First-principles data

Task: estimate the r²SCAN result for FeOF in Pmn21 (-3.6% biaxial strain in the (001) plane, other dimensions held).
Answer: net spin moment 0.00 Bohr magnetons per atom

Q: What does GGA-PBE give for Mg2ScV in Pmmm (spins alternating (001) planes)?
A: The net spin moment is 0.00 Bohr magnetons per atom.

Task: estimate the r²SCAN result for Ba4Ti2MnO10 in I4/mmm.
Answer: net spin moment 0.18 Bohr magnetons per atom

Task: estimate the r²SCAN result for KAgVO3 in Cmcm.
Answer: net spin moment 0.17 Bohr magnetons per atom

Task: estimate the DFT-LDA result for Mn2Au3Ni3 in P-4m2.
Answer: net spin moment 1.14 Bohr magnetons per atom

Q: What does r²SCAN give for In2CrFe3O9 in Ama2?
A: The net spin moment is 0.13 Bohr magnetons per atom.

Q: What does LDA (VWN) give for PdFe5 in P-6m2?
A: The net spin moment is 0.49 Bohr magnetons per atom.

Q: What does r²SCAN+rVV10 give for rhenium hexachloride in R-3 (-3% strain along the [0001] axis, no transverse cell relaxation)?
A: The net spin moment is 0.14 Bohr magnetons per atom.

Task: estimate the HSE result for Fe6Zn2BN in P4/mmm.
Answer: net spin moment 1.52 Bohr magnetons per atom

Task: estimate the r²SCAN result for WTiV2O8 in Pm (+5.4% shear strain between [010] and [001]).
Answer: net spin moment 0.28 Bohr magnetons per atom

Q: What does GGA-PBE give for Fe7Co5Ni2 in Cmmm (+4.5% [100]/[001] shear strain)?
A: The net spin moment is 2.11 Bohr magnetons per atom.

Task: estimate the r²SCAN result for CuFeF3 in P21/c.
Answer: net spin moment 0.00 Bohr magnetons per atom

Q: What does r²SCAN give for Cu2FeSnSe4 in I-42m (+1% biaxial strain in the (001) plane)?
A: The net spin moment is 0.00 Bohr magnetons per atom.

Task: estimate the HSEsol result for Pb2CoHgO4 in P4/mmm.
Answer: net spin moment 0.11 Bohr magnetons per atom

Q: What does DFT-LDA give for magnetite (iron(II,III) oxide) in Fd-3m (uniaxially strained by +2% along [001])?
A: The net spin moment is 0.57 Bohr magnetons per atom.
As measured, unstrained Fe3O4 (magnetite, Fd-3m) has a saturation moment per atom of 0.57 μB (approximate value).

Q: What does r²SCAN+rVV10 give for VOCl in Pmmn (+2.25% biaxial strain in the (001) plane)?
A: The net spin moment is 0.67 Bohr magnetons per atom.

Task: estimate the DFT-LDA result for a sheet of VNbS4 (+2% uniaxial strain along a shortest lattice vector).
Answer: net spin moment 0.00 Bohr magnetons per atom

Q: What does GGA-PBE give for CuSn3O4 in P4/mmm?
A: The net spin moment is 0.09 Bohr magnetons per atom.

Q: What does GGA-PBE give for InCrO3 in R3c (+1% biaxial strain in the (11-20) plane)?
A: The net spin moment is 0.60 Bohr magnetons per atom.

Task: estimate the PBE+U result for NaBaCo2F7 in Imma.
Answer: net spin moment 0.00 Bohr magnetons per atom

Task: estimate the GGA-PBEsol result for Cd2MnS3 in Imm2 (+2.25% uniaxial strain along [010]).
Answer: net spin moment 0.83 Bohr magnetons per atom

Q: What does LAK give for FeCoO2 in P4/mmm ((001) biaxial strain, ε = +1.5%) (remark: not the ground state)?
A: The net spin moment is 1.75 Bohr magnetons per atom.

Q: What does GGA-PBEsol give for MnCoSn2O6 in R3 (remark: not the ground state)?
A: The net spin moment is 0.80 Bohr magnetons per atom.

Q: What does GGA-PBE give for CoZnSe2 in Cm?
A: The net spin moment is 0.00 Bohr magnetons per atom.